First-principles data

Calculations on the reaction CH3CHCH2N(CH3)CH3* → CH3CHCHN(CH3)CH3* + H* on Ni/Si-terminated NiSi(010) (axes b < a < c) with optB88-vdW//rev-vdW-DF2 (remark: the same calculation in rev-vdW-DF2 missed its lab check; a much lower path may exist) yield an activation barrier from the adsorbed reactant of 1.22 eV.
With DFT-HSE06, we obtain for the Zr_Hf-Va_O associate in hafnia [Pca2_1] (charge -1, spin 1/2, on the O site with 4 Hf at a mean 2.18 Å, about C1 symmetry, nucleus: Zr with 6 O at 2.10 to 2.42 Å, part of the defect and with the most spin) (remark: the electron may be partly the host's own) a net spin on the atom (in its Voronoi cell) of 0.383 electrons, a net s spin on the atom (in its PAW sphere) of 0.026 electrons, a net d spin on the atom (in its PAW sphere) of 0.247 electrons and a net f spin on the atom (in its PAW sphere) of 0.001 electrons.
Calculations on an O atom (bonded to 3 In and 1 Zn; 3.93 Å from the defect) at interstitial H (charge -1; as a hydroxyl; nearest metals Zn at 2.4 Å, In at 2.6 Å, In at 2.6 Å, In at 2.7 Å and In at 2.9 Å) in amorphous InZnO_x (In/Zn = 5/1) with DFT-r2SCAN (remark: not checked against measurements; a learned potential made the glass; metals trap two of the electrons, and in HSE06 such forms are almost never as stable as charge +1; includes a lasting rearrangement of the glass; without the cell's charged background, about 0.2 eV higher per unit of positive charge; with the core hole its sign may differ) yield an initial-state O 1s binding-energy shift (relative to its element's mean in the defect-free film) of 0.24 eV and an initial-state O 1s binding-energy shift (relative to the same atom without the defect) of -0.06 eV.
Calculations on the Be_Ga-Li_i associate in beta-gallium(III) oxide [C2/m] (0 charge state, 4-fold coordinated Ga site, Cs symmetry) with PBEsol at r2SCAN's lattice yield a mean distance from Be to 3 O neighbours (for the defect's Be) of 1.572 Å and a bond length Li-O (the shortest at the defect) of 1.780 Å.
Calculations on subsurface F_i in Cu(110) (energetically most favourable site 2.15–4.3 Å into the slab, at 1.8 F atoms per square nanometre) with r2SCAN+rVV10 on rescaled rev-vdW-DF2 geometries (remark: the same calculation in rev-vdW-DF2 missed its lab check on pure metals; a whole plane shifted sideways, so it may depend on the slab's size; metastable, as a structure with a displaced host atom lies lower) yield an absorption energy (F taken from gaseous HF minus ½ H2, negative if exothermic) of 2.71 eV.
Calculations on the band of the bend of OH bonded to Si (one mode per cell) at the reacting site before the step O-H* + HfCl4 → O-HfCl3* + HCl on dried amorphous SiO2, with strained, exposed Si and 1.4 free OH per nm² (1.5 nm² cell) with rev-vdW-DF2 (remark: such values missed their lab check in r2SCAN+rVV10; one small patch, and a learned potential made the glass) yield a harmonic wavenumber of 835 cm-1.
With DFT-HSE06, we obtain for Y on Al's site next to Zr on Al's site in α-Al2O3 [R-3c] (charge 0, spin 1/2, about C3 symmetry, nucleus: O with 2 Al at 1.83 to 1.84 Å, 1 Zr at 2.16 Å and 1 Y at 2.28 Å, 2.16 Å from the atom with the most spin, mean of 3 alike) a principal ¹⁷O hyperfine value (smallest in size) of -0.20 MHz, a principal ¹⁷O hyperfine value (middle in size) of -0.58 MHz, a principal ¹⁷O hyperfine value (largest in size) of -11.9 MHz and a core-polarization part of the isotropic ¹⁷O hyperfine coupling of 1.99 MHz.
With r2SCAN+rVV10, we obtain for the etch step *TiF + HF(g) → *TiF-F + H (on 1 O) (HF splitting its H-F bond) on fluorinated rutile TiO2(110), with 5.2 terminal F and 5.2 bridging F per nm² (1.15 nm² cell) (remark: not checked against measurements; sensitive to the slab's thickness; the surface is metastable, as it has a lower form) an activation barrier (from the adsorbed state) of 1.16 eV, a transition-state energy (relative to the separated reactants) of 0.86 eV, a reverse barrier of 0.23 eV and an overall barrier (largest rise from any state to a later one) of 1.16 eV.
With optB86b-vdW, we obtain for monolayer PtSe2 on a polar monolayer of α-In2Se3-type In2Te3 (2×2 on √3×√3 cells, rotated by 30°, the polar layer strained to fit, as the polar layer's dipole switches from away from PtSe2 to toward it) (remark: not checked against measurements; sensitive to the choice of valence shells) a change in energy of 1.21 meV/Å².
Calculations on a Si_Zr center in baddeleyite (zirconium dioxide) (neutral charge state, relaxed off-site Si, defect density 1e20 cm^-3) with r2SCAN + T-matrix and Boltzmann transport (remark: this method missed its lab check; the host's anharmonic force constants fit less well than usual) yield a mean phonon-defect scattering rate (1.5 THz) of 4.0 ns⁻¹, a mean phonon-defect scattering rate (2 THz) of 15 ns⁻¹, a mean phonon-defect scattering rate (3 THz) of 110 ns⁻¹, a mean phonon-defect scattering rate (4 THz) of 140 ns⁻¹, a mean phonon-defect scattering rate (6 THz) of 190 ns⁻¹ and a mean phonon-defect scattering rate (8 THz) of 190 ns⁻¹.
Calculations on a Zn atom (neighbours O at 1.95, 1.98 and 1.99 Å; H at 1.74 Å; nearest metal Zn at 2.75 Å; 1.74 Å from the defect) at an O vacancy holding one H (charge +1; as H on metal; the missing O was bonded to 3 In and 1 Zn; nearest metals Zn at 2.0 Å, In at 2.3 Å, In at 2.4 Å, In at 2.8 Å and In at 2.8 Å) in amorphous In-Ga-Zn-O (In:Ga:Zn = 5:1:6) with LAK on r2SCAN geometries (remark: such values missed their lab check; a learned potential made the glass) yield a quadrupole coupling C_Q of ⁶⁷Zn of -18.2 MHz and a field-gradient asymmetry η of 0.89.
With harmonic transition-state theory on optB88-vdW//rev-vdW-DF2, we obtain for splitting of chemisorbed MoOCl3 into adsorbed MoOCl2 and a chlorine adatom on Si-terminated Mo5Si3(110) (remark: the same calculation in rev-vdW-DF2 missed its lab check on barriers; the barrier may be too low, as DFT didn't follow the whole path) a log10 of the backward rate constant in s⁻¹ (300 °C, per site at unit coverages) of 5.3 and a log10 of the reaction probability per collision from the gas (300 °C) of 0.0.
Calculations on outward oxygen transport at the (10-10)-oriented ruthenium surface (O adlayer at 4.3 at./nm² (3 at./cell), only the most weakly held atom starting below the surface, from its energetically preferred site within a depth of 2.15 Å to its preferred surface site) with BEEF-vdW on rescaled rev-vdW-DF2 geometries (remark: not checked against measurements; the saddle leads to a state with another adatom moved) yield an overall barrier (without zero-point energy) of 0.00 eV.
With r2SCAN ΔSCF, we obtain for the F_S-P_S associate in molybdenite (molybdenum disulphide) [P6_3/mmc] (2H polytype, at the measured lattice, charge 0, atom: P with 3 Mo at 2.41 to 2.44 Å and 1 S at 3.12 Å, part of the defect) (remark: such values missed their lab check, which had only other elements) a core-level P 2p binding-energy shift (relative to P on S's site at charge -1) of 0.45 eV, an initial-state part of the P 2p shift (relative to P on S's site at charge -1) of 0.46 eV and a final-state (screening) part of the P 2p shift (relative to P on S's site at charge -1) of -0.01 eV.
With PBEsol on r2SCAN geometries, we obtain for an extra Hf atom in amorphous W39Si23N38 (relaxed from the largest voids, mean over sites) (remark: the same calculation in r2SCAN missed its lab check; a learned potential made the glass; the glass settled further at some sites; other atoms move most in some hops; some hops don't start from their lowest state; an estimate, as the glass settled further at some sites; single hops understate the barrier to diffusion) a solution energy at the easiest hop's saddle (against bulk Hf) of -0.21 eV.
With r2SCAN+rVV10, we obtain for the reaction O-H* + MgCp2 → O-Mg(C5H5)* + CpH (first ligand exchange) on hydroxylated cubic bixbyite In2O3(111) with 3.4 bridging OH groups per nm² (surface supercell of 1.78 nm²) (remark: not checked against measurements) an adsorption energy before reaction (negative if bound) of -1.71 eV, a reaction energy (from the separated reactants to the separated products) of -0.95 eV, a reaction energy (from the separated reactants to the adsorbed products, before desorption) of -1.60 eV and a desorption energy of the gaseous product of 0.65 eV.
With transition-state theory with Eckart tunneling on r2SCAN-D4//ωB97X-D3(BJ), we obtain for the gas-phase oxidative addition WCp2 + H2S → WHCp2(SH) (remark: the same calculation in ωB97M-V missed its lab check on rates; part of the path wasn't followed, so the barrier may be higher; needs a change of spin, so may be far slower; may be far slower at low pressure; a path in another spin may be far faster; strong spin-orbit coupling is left out) a log10 of the rate constant in cm³ molecule⁻¹ s⁻¹ (100 °C, triplet path, high-pressure limit) of -14.6, a log10 of the rate constant in cm³ molecule⁻¹ s⁻¹ (200 °C, triplet path, high-pressure limit) of -14.2, a log10 of the rate constant in cm³ molecule⁻¹ s⁻¹ (300 °C, triplet path, high-pressure limit) of -14.0 and a log10 of the rate constant in cm³ molecule⁻¹ s⁻¹ (400 °C, triplet path, high-pressure limit) of -13.7.
Calculations on an F atom (in C5HF6O2; bonded to C, and to Ga of the surface) of reacted hexafluoroacetylacetone (enol) (split into C5HF6O2 (on Ga and N) and H (on N)) on pristine GaN(10-10) (θ = 1.01 nm⁻²) with r2SCAN+rVV10 (remark: other products may be lower) yield a bond length F-C of 1.47 Å, a bond length F-Ga (to the surface) of 2.13 Å and a height above the adsorbate-free surface's top heavy atom of 1.9 Å.
Calculations on the oxygen recoil atom in IGZO (layered, Ga/Zn-ordered structure, axes b < a < c, bonded to 3 In and 1 Zn, 182-atom cell at 0 K, kicked about 3° off [010], 43° from pointing at a bonded neighbour, on a line that passes 0.2 Å from the O atom 3.3 Å ahead) with r2SCAN molecular dynamics (remark: this method missed its lab check in oxides; may be off, as a trajectory didn't conserve energy well; may depend on the k-points and the cell's size) yield a threshold displacement energy (for any lasting damage) of 13.7 eV and a threshold displacement energy (for a Frenkel pair, not necessarily of the struck atom) of 13.7 eV.
With PBEsol ΔSCF on HSE06 geometries, we obtain for an Al atom (bonded to 4 O at 1.74 to 1.85 Å; 3.3 Å from the defect's centre; 4.8 Å into the amorphous Al2O3 from the interface at the Ga face (0001) of Al0.25Ga0.75N) at interstitial H (charge +1; 4.9 Å into the amorphous Al2O3 from the interface at the N face (000-1) of Al0.25Ga0.75N) in a stack of Al2O3 layer on the (0001) surface of Al0.25Ga0.75N (remark: atoms' shifts narrowly missed their lab check; one small model of the interface; the glass has partly ordered; the frozen core made Al's shifts 12% off in test molecules; includes this model's interface dipole) a core-level Al 2p binding-energy shift (relative to the mean line inside the Al0.25Ga0.75N without the defect) of 1.86 eV, an initial-state part of the Al 2p shift (relative to the mean line inside the Al0.25Ga0.75N without the defect) of 1.11 eV and a final-state (screening) part of the Al 2p shift (relative to the mean line inside the Al0.25Ga0.75N without the defect) of 0.75 eV.
Calculations on gaseous W(CO)4(py) (name: tetracarbonyl(pyridine)tungsten) with PBE0-D3(BJ)//ωB97X-D3(BJ) (remark: not checked against measurements) yield a vertical ionization energy of 7.25 eV, an adiabatic ionization energy of 7.07 eV, a vertical electron affinity of 1.40 eV, an adiabatic electron affinity of 1.69 eV and an anion vertical detachment energy of 1.93 eV.
With DFT-HSE06, we obtain for the Cl_C-P_Si associate in 4H-silicon carbide (4H polytype, charge +1, spin 1/2, on the hexagonal site of C and the hexagonal site of Si, about Cs symmetry, nucleus: Si with 4 C at 1.88 to 1.90 Å, 2.65 Å from the atom with the most spin, mean of 2 alike) (remark: the isotropic part lacks core polarization) an isotropic ²⁹Si hyperfine coupling a of -25.4 MHz and an axial ²⁹Si hyperfine coupling b (A∥ = a + 2b) of -1.19 MHz.
With ωB97M-V/C-PCM//B3LYP-D4, we obtain for the aqueous cleavage of the Si-H bond of Si(OH)-H on an edge of a ten-atom cage cut from silicon and capped with H, as on a (100) face (a cluster model of silicon) by HF with H3O⁺ (associative route in 1 M pre-associated etchant with 3 extra explicit solvent waters) (remark: this method missed its lab check) a Gibbs energy barrier at 25 °C (largest rise from the reactants or any minimum reached first) of 87.6 kJ/mol and a log10 of the Eyring rate per bond in s⁻¹ (25 °C, 1 mol/L of preassociated etchant) of -2.6.
Calculations on the Si-N cleavage reaction in silicon nitride wet etching by aqueous H2PO4⁻ (model cluster Si(NH2)2(OH)-N(SiH3)2) (3 additional explicit H₂O, etchant at 1 mol L⁻¹, associative reaction path) with ωB97M-V/SMD//B3LYP-D4 (remark: this method missed its lab check) yield an electronic energy of the reactant complex relative to the separated reactants of -54.2 kJ/mol, an electronic energy of the first transition state relative to the separated reactants (Si-O forms) of -36.0 kJ/mol, an electronic energy of the first intermediate relative to the separated reactants (adduct) of -41.9 kJ/mol, an electronic energy of the second transition state relative to the separated reactants (H transfer) of -33.8 kJ/mol, an electronic energy of the second intermediate relative to the separated reactants (adduct) of -94.8 kJ/mol and an electronic energy of the third transition state relative to the separated reactants (H transfer) of -49.4 kJ/mol.
Calculations on the N_O-P_Si associate in zirconium silicate [I4_1/amd] (charge +1, spin 1/2, about Cs symmetry, nucleus: O with 1 Si at 1.63 Å and 2 Zr at 2.12 to 2.32 Å, 2.82 Å from the atom with the most spin, mean of 2 alike) with r2SCAN on HSE06 geometries (remark: in a test radical the isotropic part was over 25% off the all-electron value) yield an isotropic ¹⁷O hyperfine coupling a of -8.23 MHz and an axial ¹⁷O hyperfine coupling b (A∥ = a + 2b) of -4.74 MHz.
Calculations on an O atom (bonded to 1 In and 2 Ga; 2.62 Å from the defect) at interstitial H (charge +1; as a hydroxyl; nearest metals Ga at 2.5 Å, Ga at 2.5 Å, Ga at 2.8 Å, Ga at 2.8 Å and In at 3.0 Å) in amorphous In-Ga-Zn-O (In:Ga:Zn = 1:4:1) with HSE06 on r2SCAN geometries (remark: such values missed their lab check; a learned potential made the glass) yield a quadrupole coupling C_Q of ¹⁷O of 5.56 MHz.
Calculations on the reaction Si3H8* → SiH3SiH2* + SiH3* on Si-terminated PtSi(011) (axes b < a < c) precovered with 3.8 CH2CHCH2 per nm² (A = 1.58 nm²) with RPBE//rev-vdW-DF2 (remark: the layer rearranges into a higher form than its reference, and a lower one may exist; a lower path, on which other bonds change too, may exist) yield a reverse activation barrier from the separately adsorbed products of 3.31 eV and an energy of the transition state relative to the gas-phase reactant of 3.10 eV.
Calculations on wurtzite Zn0.67Mg0.33O with Sc on 12.5% of the cation sites and compensating vacancies on 6.25% of the cation sites (stress-free, one quasi-random Zn23Mg16Sc6O48 cell) with DFT-HSE06 (remark: not checked against measurements) yield a lattice constant a of 3.333 Å and a lattice constant c of 5.046 Å.
With LAK on r2SCAN geometries, we obtain for a Zn atom (bonded to 4 O; 3.60 Å from the defect) at an O vacancy with one H 3.7 Å away (charge -1; as H on metal; the missing O was bonded to 1 In and 2 Zn; the metals nearest to the vacant site are Zn at 1.7 Å, In at 1.8 Å, Zn at 1.8 Å, Zn at 3.0 Å and In at 3.4 Å) in amorphous In-Zn oxide (In:Zn = 2:1) (remark: such values missed their lab check; a learned potential made the glass; it may ionize in a larger cell; metals trap two of the electrons, and in HSE06 such forms are almost never as stable as charge +1) a quadrupole coupling C_Q of ⁶⁷Zn of -29.2 MHz.
With r2SCAN+rVV10, we obtain for the (001) surface of monoclinic WO3, bare at first, after ligand exchange of 3.7 O per nm² at a ratio of 2 Cl per O (cell area 1.08 nm²) a mean Bader charge before the modification (surface W bonded to 1 Cl of the added atoms) of 3.12 e, a mean Bader charge after the modification (surface W bonded to 1 Cl of the added atoms) of 3.07 e, a mean length of the intact back bonds to O before the modification (surface W bonded to 1 Cl of the added atoms) of 1.929 Å and a mean length of the intact back bonds to O after the modification (surface W bonded to 1 Cl of the added atoms) of 1.910 Å.
With DFT-r2SCAN, we obtain for a Be_i center in tantalum carbide [Fm-3m] a Bader charge of Be of 1.57 e, a magnetic moment of Be of 0 μB, a relaxation volume of 8.3 Å³, a shortest Be-C distance of 1.83 Å and a shortest Be-Ta distance of 2.22 Å.
Calculations on a Ga atom (bonded to 5 O; to 4 O without the defect; 2.69 Å from the defect) at an O vacancy holding one H (charge +1; as H on metal; the missing O was bonded to 3 Ga; nearest metals Ga at 1.9 Å, Ga at 2.3 Å, Ga at 2.7 Å, Ga at 2.9 Å and Ga at 2.9 Å) in amorphous InGaO_x (In/Ga = 1/2) with DFT-r2SCAN (remark: such values missed their lab check; a learned potential made the glass) yield a quadrupole coupling C_Q of ⁷¹Ga of 20.4 MHz and a field-gradient asymmetry η of 0.59.